compound, space group, theory, remark, result
rhombohedral KRhSe2, R-3m, PBEsol, doubtful, static dielectric constant ε0 14.7
rhombohedral Be3CdS2Se2, R3m, SevenNet-l3i5 (machine-learned potential), -, "elastic stiffness c44 23.20 GPa; Poisson's ratio (Voigt–Reuss–Hill average) 0.326; speed of sound (longitudinal, polycrystalline) 5.276 km s⁻¹; S-wave velocity of the polycrystalline material 2.682 km s⁻¹; Debye temperature derived from elastic moduli 340.1 K"
trigonal LiPd2Au9, P-3m1, PET-OMat-S (machine-learned potential), -, formation energy from the elements -0.19 eV per atom
tetragonal ZrTiZn, P4/mmm, PBEsol, -, formation energy from the elements -0.15 eV per atom